monoclinic Zr2FeGe [P2_1/m] by HSE06 hybrid DFT (remark: doubtful: it relaxed to a cell whose proportions differ from the given one's by over 8%) => calculated band gap 0.00 eV